Computed values

formula; system; theory; remark; harmonic wavenumber [1/cm]
hydroxylated α-cristobalite SiO2(101) (single silanols, 4.9 OH/nm²); "band of the bend of OH bonded to Si (mixed with the Si-O stretch of OH bonded to Si; the lower in wavenumber of 2 such; one mode per cell) at the reacting site before the step O-HfCl3* + NH3 → O-HfCl2(NH2)* + HCl (earlier: HfCl4 binds at O-H and loses Cl as HCl), lateral cell size 1.6 nm²"; DFT-PBEsol; such values missed their lab check in r2SCAN+rVV10; 870